[r²SCAN+D4] monoclinic BaCa4Te3Se2 (Cm, #8), ε_biax = +2.4% in the (010) plane: hole mass (harmonic mean over directions) = 0.411 m_e, energy relative to the unstrained cell = 9.027 meV/atom, mean in-plane stress, positive in tension = 1.845 GPa